Relaxed structures from a DFT study of O on P's site next to Si on In's site in InP (F-43m)

They can include metastable forms and reference structures, such as a clean host or a free molecule. Learned potentials proposed many of the starting structures, and made any amorphous part.

A periodic cell (In127OP127Si, charge +2), relaxed in HSE06:
256
Lattice="-11.8042 11.8042 11.8042 11.8042 -11.8042 11.8042 11.8042 11.8042 -11.8042" pbc="T T T"
Si 11.627 11.704 -11.627
O 10.597 12.407 -10.597
In 9.081 11.712 -9.082
P 7.554 13.238 -7.554
P 10.383 10.323 -7.408
In 5.998 11.808 -5.998
In 5.897 5.896 -5.897
In 14.745 8.849 -5.913
In 8.857 8.855 -5.926
In 11.791 11.795 -5.868
In 8.85 14.716 -5.913
In 5.905 17.698 -5.905
P 4.492 13.265 -4.492
P 7.355 4.415 -4.412
P 4.418 7.363 -4.418
P 10.325 7.38 -4.441
P 7.393 10.33 -4.449
P 13.28 10.321 -4.424
P 7.389 16.214 -4.449
P 4.429 19.173 -4.429
In 11.801 2.956 -2.951
In 8.843 5.9 -2.958
In 14.746 5.909 -2.959
In 11.795 8.846 -2.95
In 5.905 8.851 -2.966
In 2.992 11.809 -2.992
In 5.91 14.744 -2.965
In 2.962 17.683 -2.962
In 5.872 2.94 -2.934
In 2.94 5.884 -2.94
In 8.851 11.794 -2.944
P 7.373 1.479 -1.47
P 13.275 1.478 -1.472
P 10.325 4.432 -1.479
P 16.228 4.432 -1.475
P 1.479 7.39 -1.479
P 7.356 7.36 -1.479
P 13.276 7.377 -1.476
P 4.44 10.334 -1.49
P 10.322 10.318 -1.473
P 1.5 13.268 -1.5
P 7.381 13.279 -1.478
P 4.435 16.217 -1.483
P 1.477 19.147 -1.477
P 4.355 4.369 -1.445
P 1.203 1.275 -1.203
In 11.803 0 0.011
In 17.672 -0.01 0.013
In 2.882 2.857 0.026
In 8.854 2.955 0
In 14.743 2.957 0
In 5.874 5.871 -0.005
In 11.799 5.902 0
In -0.016 5.976 0.016
In 8.84 8.837 -0.002
In 2.957 8.875 -0.008
In 14.74 8.863 -0.002
In 0.009 11.814 -0.009
In 5.908 11.804 -0.002
In 11.793 11.805 0.001
In 2.958 14.741 -0.008
In 0.001 17.671 -0.001
In 5.885 17.715 -0.003
In 2.919 20.662 -0.036
P 1.338 22.209 1.343
P 1.489 4.47 1.449
P 4.43 1.466 1.476
P 10.329 1.483 1.479
P 16.222 1.476 1.475
P 7.373 4.428 1.475
P 13.276 4.43 1.478
P -1.478 7.436 1.478
P 4.44 7.397 1.464
P 10.324 7.375 1.476
P 1.489 10.345 1.476
P 7.383 10.329 1.474
P 13.27 10.332 1.479
P -1.48 13.271 1.48
P 4.436 13.277 1.475
P 1.479 16.209 1.474
P -1.473 19.151 1.473
P 4.39 19.203 1.466
In 17.73 -2.949 2.947
In 2.912 -0.004 2.878
In 8.856 -0.001 2.945
In -2.94 5.974 2.94
In 11.804 8.845 2.95
In 8.859 11.803 2.949
In 2.954 17.688 2.941
In 0.012 20.631 2.918
In 14.748 -0.01 2.953
In 17.717 2.911 2.954
In 5.907 2.956 2.953
In 11.802 2.957 2.959
In 8.852 5.904 2.955
In 14.756 5.892 2.957
In 2.99 5.953 2.964
In 0.013 8.895 2.965
In 5.917 8.863 2.96
In -2.969 11.817 2.969
In 2.97 11.81 2.963
In -0.003 14.744 2.954
In 5.907 14.752 2.951
In -2.955 17.682 2.955
In 0.276 3.237 3.235
P 7.366 -4.42 4.419
P 13.284 -4.444 4.449
P 4.375 -1.47 4.384
P 10.331 -1.475 4.421
P 16.254 -1.474 4.411
P 7.373 1.472 4.419
P 13.282 1.475 4.423
P 4.428 4.434 4.426
P 10.328 4.437 4.438
P 16.253 4.41 4.415
P -4.434 7.391 4.434
P 1.479 7.396 4.431
P 7.385 7.384 4.438
P 13.282 7.374 4.433
P -1.482 10.344 4.437
P 4.448 10.334 4.445
P 10.328 10.322 4.427
P 1.477 13.274 4.43
P 7.385 13.276 4.431
P -1.482 16.215 4.433
P 4.43 16.226 4.425
P -4.422 19.173 4.422
P 1.482 19.177 4.403
P 1.497 1.446 4.452
P -1.51 4.473 4.451
P -4.461 13.272 4.461
In 5.895 -5.895 5.893
In 14.77 -2.953 5.899
In 8.845 -2.941 5.887
In 5.878 -0.002 5.869
In 11.806 -0.001 5.896
In 8.853 2.947 5.897
In 14.769 2.94 5.894
In 2.988 2.966 5.938
In 5.911 5.91 5.91
In 11.807 5.911 5.92
In 0.013 5.954 5.943
In 14.757 8.848 5.907
In -2.96 8.874 5.909
In 2.964 8.868 5.915
In 8.865 8.854 5.917
In -0.001 11.813 5.914
In 5.935 11.802 5.926
In 11.806 11.796 5.89
In -2.967 14.749 5.915
In 2.945 14.758 5.896
In -0.007 17.705 5.889
In -5.954 11.811 5.954
P 7.378 -7.371 7.376
P 13.25 -7.436 7.449
P 4.42 -4.422 7.37
P 10.34 -4.407 7.365
P 7.36 -1.47 7.356
P 13.295 -1.47 7.364
P -1.475 1.477 7.387
P 4.433 1.465 7.386
P 10.329 1.473 7.369
P 1.475 4.432 7.381
P 7.379 4.422 7.374
P 13.287 4.413 7.369
P -1.491 7.397 7.393
P 4.434 7.382 7.384
P 10.338 7.398 7.414
P -4.44 10.338 7.391
P 1.474 10.331 7.383
P 7.42 10.334 7.429
P 13.268 10.327 7.384
P -1.48 13.282 7.386
P 4.419 13.269 7.372
P 10.328 13.27 7.374
P 1.473 16.234 7.371
P -7.466 13.257 7.466
In 8.84 -5.852 8.814
In 5.889 -2.937 8.84
In 11.812 -2.93 8.847
In 8.841 0.006 8.835
In 11.812 2.937 8.846
In 8.863 5.884 8.85
In 5.866 14.77 8.817
In 2.942 0 8.861
In 0 2.957 8.865
In 5.908 2.954 8.859
In -2.957 5.892 8.852
In 2.959 5.909 8.863
In -5.907 8.848 8.851
In 5.913 8.849 8.863
In 0.002 8.863 8.868
In 11.84 8.858 8.885
In -2.952 11.807 8.862
In 2.943 11.804 8.862
In 8.926 11.8 8.892
In -8.961 11.77 8.961
P 10.355 -7.334 10.315
P 7.373 -4.408 10.325
P 4.421 -1.474 10.33
P 10.329 -1.459 10.315
P 1.472 1.478 10.333
P 7.374 1.47 10.327
P -1.478 4.43 10.332
P 4.433 4.43 10.331
P 10.33 4.405 10.325
P -4.433 7.374 10.327
P 1.476 7.377 10.332
P 7.401 7.373 10.323
P -7.384 10.327 10.34
P -1.479 10.332 10.338
P 4.424 10.321 10.328
P 7.352 13.25 10.307
P 10.461 10.405 10.466
In 8.57 -8.568 11.529
In 5.861 -5.851 11.791
In 8.839 -2.909 11.791
In 5.891 0.009 11.805
In 8.85 2.94 11.807
In -2.959 2.957 11.806
In 2.951 2.956 11.808
In 0 5.902 11.809
In 5.915 5.901 11.811
In -2.95 8.845 11.804
In 2.95 8.846 11.813
In 8.886 8.826 11.792
In -5.89 11.796 11.803
P 7.408 10.323 13.225
P 7.353 -7.331 13.314
P 4.411 -4.407 13.295
P 7.367 -1.461 13.286
P -1.479 1.483 13.28
P 4.418 1.477 13.284
P -4.438 4.437 13.28
P 1.479 4.432 13.284
P 7.371 4.411 13.286
P -1.476 7.375 13.284
P 4.441 7.38 13.283
P -4.427 10.322 13.28
P 1.473 10.318 13.287
In -5.917 8.854 14.744
In 5.895 -2.93 14.764
In 2.942 0.003 14.756
In 5.889 2.945 14.771
In 0 2.955 14.754
In -2.955 5.904 14.756
In 2.958 5.9 14.765
In 0.002 8.837 14.769
P 4.413 -1.466 16.244
P 1.47 1.479 16.236
P -1.475 4.428 16.235
P 4.412 4.415 16.254
In 2.934 2.94 17.736
In -2.953 2.956 17.701
In 0.005 5.871 17.734
In -0.026 2.856 20.726

A periodic cell (In127OP127Si), relaxed in HSE06:
256
Lattice="-11.8042 11.8042 11.8042 11.8042 -11.8042 11.8042 11.8042 11.8042 -11.8042" pbc="T T T"
O 10.623 12.154 -10.623
In 9.082 11.698 -9.082
P 7.552 13.238 -7.552
P 10.38 10.3 -7.411
In 6.01 11.817 -6.011
In 8.863 8.846 -5.929
In 14.744 8.857 -5.914
P 7.397 10.327 -4.457
P 4.496 13.264 -4.496
P 7.35 4.409 -4.405
P 13.292 4.424 -4.42
P 4.42 7.364 -4.421
P 10.327 7.369 -4.439
P 4.427 19.175 -4.427
In 8.842 5.897 -2.952
In 5.909 8.854 -2.97
In 11.802 8.859 -2.972
In 2.996 11.812 -2.996
In 8.868 11.804 -2.972
In 5.924 14.745 -2.977
In 2.97 17.666 -2.97
In 5.857 2.943 -2.92
In 11.812 2.952 -2.939
In 2.935 5.894 -2.935
In 14.771 5.898 -2.946
In 17.836 2.942 -2.82
P 7.362 1.482 -1.457
P 13.292 1.479 -1.462
P 10.327 4.43 -1.473
P 16.256 4.432 -1.46
P 1.492 7.431 -1.492
P 7.35 7.358 -1.476
P 13.281 7.384 -1.488
P 4.449 10.343 -1.492
P 10.321 10.319 -1.483
P 1.501 13.268 -1.501
P 7.396 13.279 -1.488
P 4.445 16.207 -1.485
P 1.487 19.12 -1.487
P 4.338 4.368 -1.437
P 1.199 1.241 -1.199
P 19.396 1.578 -1.249
In 5.89 -0.003 0.012
In 11.812 0.002 0.011
In 17.769 0.044 -0.013
In 8.848 2.959 0.008
In 14.775 2.956 0.01
In 5.852 5.878 0.001
In 11.808 5.909 -0.004
In 0.025 5.961 -0.025
In 8.84 8.84 -0.007
In 2.966 8.885 -0.003
In 0.009 11.812 -0.009
In 5.922 11.809 -0.006
In 11.793 11.806 -0.008
In 2.967 14.735 -0.007
In 0.005 17.656 -0.005
In 5.902 17.7 -0.005
In 2.955 20.617 -0.046
In 2.826 2.887 0.056
Si -0.128 23.356 0.128
P 1.392 22.132 1.33
P 4.395 1.464 1.474
P 10.327 1.48 1.479
P 16.261 1.479 1.476
P 1.415 4.447 1.477
P 7.361 4.433 1.478
P 13.287 4.434 1.473
P -1.478 7.402 1.478
P 4.413 7.388 1.481
P 10.324 7.376 1.474
P 7.381 10.325 1.478
P 13.266 10.334 1.475
P 1.489 10.351 1.483
P -1.48 13.276 1.48
P 4.445 13.274 1.481
P 1.486 16.199 1.478
P -1.471 19.128 1.471
P 4.411 19.173 1.473
In -0.423 3.001 2.594
In 5.87 -2.939 2.949
In 2.82 0.049 2.902
In 8.849 -0.002 2.947
In 14.776 -0.001 2.936
In 5.876 2.954 2.941
In 11.81 2.958 2.947
In 17.765 2.959 2.931
In 2.918 5.905 2.943
In 14.774 5.901 2.949
In -0.004 8.875 2.947
In 0.014 20.616 2.912
In 11.811 -2.964 2.964
In 8.842 5.91 2.956
In -2.989 5.972 2.989
In 11.802 8.848 2.952
In 5.902 8.856 2.961
In -2.97 11.815 2.97
In 2.974 11.809 2.973
In 8.857 11.802 2.955
In 0.01 14.734 2.968
In 5.919 14.746 2.963
In -2.955 17.668 2.955
In 2.962 17.673 2.955
P 1.249 1.578 4.212
P 7.357 -4.417 4.428
P 10.326 -1.479 4.423
P 16.261 -1.477 4.407
P 4.338 -1.447 4.364
P 7.356 1.472 4.409
P 13.292 1.475 4.408
P 4.397 4.429 4.409
P 10.324 4.428 4.424
P 16.26 4.415 4.413
P -1.493 4.49 4.418
P 1.477 7.406 4.428
P 7.376 7.388 4.447
P 13.284 7.372 4.427
P 10.327 10.322 4.435
P -1.472 10.351 4.436
P 7.395 13.276 4.448
P -1.478 16.206 4.439
P 4.445 16.218 4.442
P -4.422 19.16 4.422
P 1.485 19.165 4.408
P 13.28 -4.446 4.454
P -4.454 7.444 4.454
P 4.46 10.346 4.461
P -4.464 13.273 4.463
P 1.508 13.285 4.46
In 0.012 0.044 5.839
In 2.819 2.942 5.773
In -2.931 2.959 5.844
In 5.91 -5.907 5.922
In 8.843 -2.948 5.902
In 14.774 -2.95 5.895
In 5.843 0.007 5.86
In 11.81 0.005 5.882
In 8.841 2.942 5.885
In 14.781 2.941 5.88
In -5.895 5.906 5.895
In -0.007 5.93 5.893
In 5.882 5.897 5.894
In 11.809 5.896 5.902
In -2.954 8.891 5.92
In 2.959 8.868 5.908
In 8.855 8.865 5.934
In 0.011 11.812 5.919
In 11.792 11.801 5.914
In -2.967 14.744 5.924
In -5.909 17.695 5.909
In 0.005 17.693 5.897
In 11.803 -5.926 5.952
In -5.961 11.816 5.961
In 5.944 11.811 5.961
In 3.002 14.744 5.954
P 1.455 -1.457 7.34
P 7.343 -1.458 7.344
P -1.476 1.479 7.347
P 4.342 1.498 7.296
P -4.413 4.415 7.349
P 7.395 -7.375 7.407
P 4.421 -4.418 7.371
P 10.324 -4.417 7.39
P 13.296 -1.461 7.355
P 10.324 1.47 7.359
P 1.46 4.432 7.352
P 7.362 4.414 7.359
P 13.289 4.403 7.359
P -1.477 7.404 7.383
P 4.433 7.387 7.383
P 10.331 7.369 7.393
P 1.493 10.343 7.395
P 13.273 10.318 7.379
P -4.438 10.352 7.399
P -1.475 13.281 7.395
P 10.33 13.268 7.409
P 13.241 -7.436 7.466
P 7.44 10.357 7.466
P -7.474 13.255 7.474
P 4.508 13.302 7.462
In 5.896 -2.937 8.845
In 11.807 -2.919 8.838
In 2.933 0.009 8.825
In 8.831 0.005 8.83
In 5.851 2.94 8.802
In 11.811 2.931 8.837
In -0.01 2.956 8.833
In -2.949 5.901 8.835
In 2.946 5.898 8.837
In 8.85 5.869 8.842
In -5.902 8.848 8.849
In 11.85 8.813 8.849
In 8.861 -5.899 8.886
In 0.006 8.866 8.863
In 5.914 8.857 8.864
In -2.955 11.816 8.877
In 2.979 11.814 8.871
In 11.749 -8.917 8.978
In -8.974 11.769 8.973
In 8.902 11.853 8.984
P 7.376 -4.398 10.327
P 4.409 -1.461 10.312
P 10.321 -1.453 10.315
P 1.462 1.479 10.316
P 7.344 1.481 10.296
P -1.473 4.434 10.321
P 4.42 4.424 10.316
P 10.326 4.395 10.318
P -4.427 7.372 10.324
P 1.488 7.384 10.328
P 7.396 7.361 10.319
P -7.379 10.318 10.335
P -1.475 10.334 10.342
P 4.464 10.348 10.349
P 10.327 -7.357 10.389
P 10.474 10.328 10.412
In 5.911 -5.874 11.811
In 2.941 -2.938 11.798
In 8.857 -2.929 11.808
In 5.885 0.008 11.793
In 8.836 2.93 11.794
In -2.947 2.958 11.799
In 2.939 2.952 11.796
In 0.004 5.909 11.8
In 5.907 5.889 11.8
In -2.953 8.848 11.806
In 8.892 8.812 11.79
In 2.972 8.859 11.807
In 9.21 -8.803 12.228
P 7.411 10.3 13.228
P 7.386 -7.314 13.297
P 4.421 -4.4 13.281
P 7.368 -1.453 13.276
P -1.479 1.48 13.281
P 4.409 1.477 13.279
P -4.424 4.428 13.284
P 1.473 4.43 13.282
P 7.365 4.402 13.282
P -1.474 7.376 13.285
P 4.439 7.369 13.281
P -4.435 10.322 13.281
P 1.483 10.319 13.287
In 5.929 8.846 14.745
In 5.884 -2.913 14.758
In 2.927 0.012 14.759
In 5.88 2.94 14.771
In -0.008 2.959 14.761
In -2.957 5.91 14.766
In 2.952 5.897 14.766
P 4.405 -1.452 16.242
P 1.457 1.482 16.246
P -1.478 4.433 16.247
P 4.405 4.409 16.258
In 2.955 -2.956 17.706
In -2.941 2.954 17.732
In 2.92 2.943 17.751

A periodic cell (In127OP127Si, charge +2), relaxed in DD-r2SCAN (10.3% exact exchange):
256
Lattice="-11.784 11.784 11.784 11.784 -11.784 11.784 11.784 11.784 -11.784" pbc="T T T"
Si 11.606 11.695 -11.606
O 10.579 12.409 -10.579
In 9.07 11.706 -9.071
P 7.542 13.216 -7.542
P 10.364 10.309 -7.4
In 5.99 11.786 -5.991
In 8.843 8.841 -5.919
In 14.721 8.831 -5.903
In 11.771 11.771 -5.859
In 8.834 14.69 -5.902
In 5.894 17.667 -5.895
P 4.486 13.241 -4.487
P 7.343 4.406 -4.406
P 4.412 7.349 -4.412
P 10.308 7.367 -4.436
P 16.198 7.367 -4.427
P 7.381 10.312 -4.443
P 13.258 10.301 -4.417
P 7.376 16.186 -4.441
P 4.421 19.139 -4.421
In 8.829 5.89 -2.955
In 14.722 5.896 -2.954
In 5.896 8.834 -2.963
In 2.988 11.787 -2.989
In 5.9 14.718 -2.96
In 2.956 17.652 -2.957
In 5.864 2.933 -2.93
In 11.782 2.949 -2.947
In 2.937 5.874 -2.937
In 11.776 8.829 -2.945
In 8.837 11.773 -2.939
P 7.361 1.475 -1.469
P 13.253 1.473 -1.47
P 10.308 4.423 -1.479
P 16.202 4.422 -1.472
P 7.343 7.345 -1.478
P 1.477 7.377 -1.478
P 13.254 7.362 -1.474
P 4.433 10.314 -1.489
P 10.304 10.298 -1.471
P 1.499 13.243 -1.499
P 7.369 13.255 -1.476
P 4.427 16.188 -1.481
P 1.474 19.114 -1.474
P 4.349 4.36 -1.445
P 1.202 1.276 -1.202
In 11.783 -0.002 0.01
In 17.643 -0.013 0.013
In 2.88 2.851 0.023
In 8.84 2.948 -0.002
In 14.718 2.95 -0.001
In 5.864 5.86 -0.006
In 11.779 5.89 -0.001
In -0.014 5.964 0.013
In 8.825 8.82 -0.003
In 14.717 8.845 -0.003
In 2.953 8.858 -0.009
In 0.01 11.792 -0.01
In 5.899 11.781 -0.003
In 11.773 11.782 0
In 2.953 14.714 -0.009
In 8.83 14.735 0.002
In 0.001 17.639 -0.001
In 5.874 17.684 -0.004
In 2.912 20.628 -0.035
P 1.331 22.175 1.34
P 1.483 4.456 1.444
P 4.423 1.462 1.472
P 10.312 1.479 1.476
P 16.195 1.472 1.472
P 7.361 4.419 1.471
P 13.254 4.421 1.475
P -1.475 7.42 1.474
P 4.43 7.38 1.461
P 10.307 7.36 1.472
P 1.487 10.326 1.472
P 7.37 10.309 1.47
P 13.249 10.312 1.475
P -1.477 13.247 1.476
P 4.429 13.252 1.472
P 1.477 16.179 1.471
P -1.47 19.117 1.47
P 4.381 19.17 1.463
In 2.907 -0.006 2.872
In 8.841 -0.003 2.939
In 14.723 -0.011 2.947
In 5.898 2.949 2.946
In 17.685 2.906 2.95
In 8.838 5.892 2.949
In -2.936 5.962 2.936
In 11.784 8.828 2.944
In 8.845 11.781 2.942
In -0.002 14.716 2.949
In 5.898 14.724 2.945
In -2.949 17.649 2.949
In 2.95 17.656 2.935
In 0.012 20.595 2.912
In 11.782 2.951 2.954
In 2.981 5.937 2.958
In 14.731 5.881 2.951
In 5.906 8.845 2.953
In 0.013 8.878 2.958
In -2.964 11.795 2.964
In 2.965 11.788 2.957
In 0.259 3.211 3.21
P 13.262 -4.439 4.44
P 4.368 -1.47 4.375
P 10.313 -1.475 4.414
P 16.227 -1.472 4.402
P 1.489 1.439 4.439
P 7.361 1.468 4.41
P 13.26 1.471 4.414
P 4.42 4.423 4.417
P 10.311 4.428 4.43
P 16.225 4.402 4.408
P -1.508 4.458 4.438
P -4.426 7.377 4.426
P 1.476 7.381 4.421
P 7.372 7.369 4.429
P 13.259 7.36 4.425
P -1.479 10.324 4.429
P 4.442 10.315 4.437
P 10.311 10.302 4.418
P 1.476 13.25 4.422
P 7.373 13.251 4.422
P -1.479 16.185 4.424
P 4.423 16.196 4.417
P -4.414 19.139 4.413
P 1.479 19.143 4.394
P -4.454 13.247 4.453
In 8.83 -2.939 5.877
In 14.746 -2.95 5.888
In 5.867 -0.005 5.857
In 11.786 -0.002 5.885
In 8.838 2.94 5.886
In 14.743 2.934 5.883
In 2.979 2.958 5.922
In 0.014 5.938 5.928
In 5.9 5.897 5.898
In 11.787 5.9 5.91
In 2.959 8.85 5.903
In 8.849 8.837 5.905
In 14.732 8.832 5.896
In -2.955 8.857 5.898
In -5.944 11.789 5.944
In 0 11.791 5.903
In 5.926 11.779 5.916
In 11.786 11.774 5.878
In -2.961 14.722 5.904
In 2.943 14.73 5.886
In -5.896 17.668 5.895
In -0.006 17.673 5.878
P 7.347 -1.469 7.342
P 7.367 -7.361 7.364
P 13.229 -7.424 7.435
P 10.323 -4.404 7.353
P 13.273 -1.47 7.35
P -1.472 1.472 7.373
P 4.423 1.46 7.37
P 10.311 1.468 7.355
P 1.472 4.422 7.366
P 7.367 4.412 7.36
P 13.265 4.404 7.356
P -1.488 7.38 7.377
P 4.426 7.367 7.37
P 10.321 7.386 7.403
P -4.432 10.319 7.378
P 1.472 10.31 7.369
P 7.409 10.314 7.416
P 13.245 10.308 7.372
P 4.414 13.244 7.361
P 10.311 13.246 7.361
P -1.477 13.257 7.372
P 1.472 16.205 7.358
P -7.453 13.233 7.453
In 8.826 -5.847 8.802
In 5.88 -2.934 8.824
In 11.792 -2.926 8.831
In 2.938 -0.002 8.845
In 8.826 0.004 8.818
In 0 2.95 8.849
In 5.897 2.946 8.841
In 11.792 2.93 8.83
In -2.951 5.881 8.836
In 2.954 5.896 8.846
In 8.848 5.872 8.834
In -5.897 8.832 8.836
In 5.903 8.831 8.847
In -2.946 11.785 8.846
In 2.939 11.782 8.846
In 5.861 14.742 8.805
In 0.003 8.845 8.851
In 11.818 8.844 8.872
In -8.946 11.751 8.946
In 8.911 11.778 8.877
P 10.34 -7.328 10.301
P 7.362 -4.403 10.307
P 4.414 -1.473 10.312
P 10.311 -1.458 10.297
P 1.47 1.473 10.314
P 7.361 1.466 10.308
P -1.476 4.421 10.313
P 4.426 4.421 10.312
P 10.313 4.395 10.306
P -4.425 7.36 10.308
P 1.473 7.362 10.313
P 7.389 7.359 10.304
P -7.372 10.308 10.322
P -1.475 10.312 10.319
P 4.417 10.301 10.31
P 7.345 13.223 10.294
P 10.444 10.391 10.453
In 8.574 -8.573 11.525
In 5.856 -5.846 11.77
In 8.825 -2.906 11.77
In 5.881 0.007 11.784
In 2.947 2.949 11.786
In 8.835 2.932 11.786
In 0.001 5.89 11.788
In 5.905 5.889 11.789
In -2.944 8.828 11.783
In 2.945 8.829 11.792
In 8.871 8.811 11.772
In -5.878 11.774 11.782
P 7.399 10.309 13.204
P 7.346 -7.326 13.291
P 4.407 -4.404 13.271
P 7.355 -1.46 13.262
P -1.476 1.479 13.256
P 4.411 1.473 13.26
P -4.43 4.428 13.256
P 1.478 4.423 13.26
P 7.359 4.401 13.262
P -1.472 7.36 13.26
P 4.436 7.367 13.26
P -4.418 10.302 13.257
P 1.471 10.298 13.263
In 5.886 -2.927 14.738
In 2.937 0.001 14.73
In 0.001 2.948 14.727
In 5.88 2.938 14.745
In -2.95 5.892 14.73
In 2.955 5.89 14.738
In -5.906 8.837 14.718
In 0.003 8.82 14.743
In 5.918 8.841 14.725
P 4.406 -1.465 16.215
P 1.469 1.475 16.206
P -1.472 4.419 16.206
P 4.406 4.406 16.224
P -4.429 7.369 16.195
In -2.947 2.949 17.67
In 2.93 2.933 17.703
In -5.898 5.897 17.667
In 0.006 5.86 17.703
In -0.023 2.851 20.688
